First-principles data

| Formula | Symmetry | Method | Modulus of elasticity in shear [GPa] | Young's modulus (Y) [GPa] |
|---|---|---|---|---|
| MgZr4N5 | I4/m | r2SCAN | 168 | 409 |